Simulation summary

We ran r2SCAN meta-GGA on HfSc₃N₄ (Pm3̄m, no. 221) and found that its root-mean-square Fermi velocity is 9.02 10⁵ m/s, its plasma frequency along a is 5.06 eV, its plasma frequency along b is 5.06 eV and its plasma frequency along c is 5.06 eV. We ran r2SCAN meta-GGA on SnGaPt₂ (P6₃/mmc, no. 194) and found that its root-mean-square Fermi velocity is 8.81 10⁵ m/s, its plasma frequency along a is 6.41 eV, its plasma frequency along b is 6.41 eV and its plasma frequency along c is 4.46 eV. We ran r2SCAN meta-GGA on ordered Mg₀.₂₅Zn₀.₇₅Au (R3̄m, no. 166) and found that its root-mean-square Fermi velocity is 13.93 10⁵ m/s, its plasma frequency along a is 8.68 eV, its plasma frequency along b is 8.68 eV and its plasma frequency along c is 8.06 eV. When Ag₂Zr (I4/mmm, no. 139) is calculated with r2SCAN meta-GGA, the root-mean-square Fermi velocity is 4.71 10⁵ m/s, the plasma frequency along a is 3.24 eV, the plasma frequency along b is 3.24 eV and the plasma frequency along c is 2.36 eV.